1. KMgSbCl6 (space group P312, #149): r2SCAN+D3(BJ) (remark: doubtful) reciprocal of the direction-averaged inverse hole effective mass 5.114 m_e
2. FrTlCl3 (space group Fm-3m, #225): DFT (r2SCAN) reciprocal of the direction-averaged inverse hole effective mass 0.620 m_e
3. KRbCd2F6 (space group Fm-3m, #225): WC (remark: doubtful) reciprocal of the direction-averaged inverse hole effective mass 0.972 m_e
4. LaCuO3 (space group P2_1/c, #14): DFT-PBEsol reciprocal of the direction-averaged inverse hole effective mass 2.619 m_e, shear modulus (VRH average) 31.08 GPa, VRH Young's modulus 81.42 GPa, Poisson's ratio (Hill) 0.310, polycrystalline P-wave velocity 4.468 km s⁻¹
5. Al2BPAs2 (space group P3m1): vdW-DF reciprocal of the direction-averaged inverse hole effective mass 0.269 m_e
6. InGa3Se4Te4 (space group P1, #1): DFT-PBEsol reciprocal of the direction-averaged inverse hole effective mass 0.240 m_e
7. Pb3CdSSe3 (space group Imm2, #44): SCAN reciprocal of the direction-averaged inverse hole effective mass 0.231 m_e
8. Fr5Br2I3 (space group C2/m): DFT-PBEsol (remark: doubtful) reciprocal of the direction-averaged inverse hole effective mass 1.633 m_e
9. 2H-SnS2, 2D form, 2L: rev-vdW-DF2 reciprocal of the direction-averaged inverse hole effective mass 0.441 m_e
10. PbZnSeTe (space group P3m1), sheet, 2 layers: rVV10 reciprocal of the direction-averaged inverse hole effective mass 0.193 m_e
11. BaRhO6I (space group P312, #149): DFT-PBEsol reciprocal of the direction-averaged inverse hole effective mass 3.026 m_e, shear modulus (VRH average) 39.02 GPa, VRH Young's modulus 103.5 GPa, elastic constant C11 192.2 GPa, elastic constant C12 105.0 GPa
12. SiSbSe3 (space group R-3, #148): r2SCAN+D3(BJ) reciprocal of the direction-averaged inverse hole effective mass 0.579 m_e, shear modulus (VRH average) 14.86 GPa, VRH Young's modulus 38.03 GPa, elastic constant C11 81.70 GPa, elastic constant C12 31.37 GPa, elastic constant C13 11.37 GPa
13. rhombohedral perovskite LaGaO3: TASK (remark: doubtful) reciprocal of the direction-averaged inverse hole effective mass 1.323 m_e
14. Sn2PbTeO4Br2 (space group Amm2): hybrid DFT (HSE06) reciprocal of the direction-averaged inverse hole effective mass 1.250 m_e
15. NaLiBe2As2 (space group P-3m1, #164): DFT (r2SCAN) reciprocal of the direction-averaged inverse hole effective mass 0.358 m_e
16. FrK2AgAu2Bi2 (space group C2/m, #12): GAM reciprocal of the direction-averaged inverse hole effective mass 0.383 m_e, shear modulus (VRH average) 7.28 GPa, VRH Young's modulus 18.52 GPa, Poisson's ratio (Hill) 0.272, polycrystalline P-wave velocity 1.871 km s⁻¹, speed of sound (shear waves, polycrystal) 1.046 km s⁻¹
17. Ga4PAs2Sb (space group P-4m2): DFT-PBEsol reciprocal of the direction-averaged inverse hole effective mass 0.066 m_e
18. K2PtI2Br2 (space group Cmmm, #65): TPSS (remark: doubtful) reciprocal of the direction-averaged inverse hole effective mass 1.781 m_e
19. CaZnO2 (space group Pmmn, #59): DFT-PBEsol (remark: doubtful) reciprocal of the direction-averaged inverse hole effective mass 0.856 m_e
20. HfSeH2 (space group R-3m, #166), 2D form, 1L: DFT-PBEsol reciprocal of the direction-averaged inverse hole effective mass 0.549 m_e
21. BeZnS2 (space group Pmc21): DFT (LDA) reciprocal of the direction-averaged inverse hole effective mass 0.564 m_e
22. MgSe (space group Cm, #8): hybrid DFT (HSE06) reciprocal of the direction-averaged inverse hole effective mass 0.577 m_e
23. In3GaAl2As2P4 (space group Cm): SCAN+rVV10 reciprocal of the direction-averaged inverse hole effective mass 0.213 m_e
24. CdHgZn2Te4 (space group I-4, #82): SCAN+rVV10 reciprocal of the direction-averaged inverse hole effective mass 0.135 m_e, mixing energy relative to HgZnTe2 and CdZnTe2 in the I-42d structure 0.966 meV atom⁻¹
25. ZrSSe (space group Pmn2_1, #31): r2SCAN+D3(BJ)-ATM reciprocal of the direction-averaged inverse hole effective mass 0.341 m_e
26. B4P2AsSb (space group Cm, #8): DFT (r2SCAN) reciprocal of the direction-averaged inverse hole effective mass 0.258 m_e
27. Ba2SrZr2PbO9 (space group P-3m1): DFT-PBEsol reciprocal of the direction-averaged inverse hole effective mass 1.204 m_e
28. GeSeTe (space group I2_12_12_1, #24): optB86b-vdW reciprocal of the direction-averaged inverse hole effective mass 0.328 m_e, median optical transition energy 3.313 eV
29. TlAlPo2 (space group I4/mcm, #140): DFT (LDA) (remark: doubtful: the gap is so narrow that the bands may be inverted) reciprocal of the direction-averaged inverse hole effective mass 0.482 m_e
30. ZnGa2S2TeSe (space group P1): LDA+U reciprocal of the direction-averaged inverse hole effective mass 0.293 m_e
31. RbK2I3 (space group P-3m1): r2SCAN+rVV10+SOC reciprocal of the direction-averaged inverse hole effective mass 1.040 m_e
32. CdHgMg4S4Se2 (space group Pm, #6): hybrid DFT (HSE06) reciprocal of the direction-averaged inverse hole effective mass 0.430 m_e